DFT results

Task: estimate the PBE0-D3(BJ) result for gaseous BiMe2(SiMe3).
Answer: dipole moment 0.68 D, HOMO energy -6.08 eV, computed HOMO-LUMO gap 5.76 eV, zero-point energy 480.4 kJ/mol, standard entropy at 298 K 500 J/(mol K) and harmonic wavenumber of the strongest infrared band 857 cm-1

Task: estimate the rev-vdW-DF2 result for gaseous Cu(O2CtBu) (from the crystal with space group P-1, 10 formula units per primitive cell).
Answer: dipole moment 1.35 D